SnMnO3 (R-3), on the lattice of MgSnO3 by DFT-LDA -> DOS within ~0.2 eV of EF 0.314 states/eV per atom, spin polarization near EF 99.97 %, maximum local spin moment 4.392 Bohr magnetons
Zn2HgCd5S8 (P3m1) by MS0 -> computed energy gap 1.09 eV
trigonal Se (P3121), +3% uniaxial strain along [0001], other dimensions held by rev-vdW-DF2 -> strain energy 6.269 meV atom⁻¹, σ_uniaxial (tensile > 0) 2.576 GPa
Ti2TaSiC4 (P3m1) by PET-OMat-S (machine-learned potential) -> enthalpy of formation -0.11 eV per atom
Au5Ta (C2/m), at 9 GPa by HSE06 hybrid DFT -> DOS within ~0.2 eV of EF 0.310 states/eV per atom
GaBiF6 (R-3) by DFT-LDA -> computed energy gap 4.74 eV
CsTiO6Cl (P312) by r2SCAN meta-GGA (remark: without LO-TO splitting) -> highest Γ-point phonon frequency 768 cm⁻¹
Au2In2S3Se (C2) by r2SCAN meta-GGA (remark: doubtful) -> hole effective mass mh* harmonically averaged over directions 1.067 m0
Pb2Sn2SSe3 (Pmm2) by r2SCAN meta-GGA (remark: without LO-TO splitting) -> highest Γ-point phonon frequency 194 cm⁻¹
AlAgAu5 (P4/mmm) by HSE06 hybrid DFT (remark: doubtful) -> DOS within ~0.2 eV of EF 0.258 states/eV per atom
CaAg2GeS4 (I222), +0.75% uniaxial strain along [100] by AM05 -> computed minimum direct energy gap 0.331 eV
AsSbSeTe2 (C2/m) by HSE06+D3(BJ) -> enthalpy of formation -0.11 eV per atom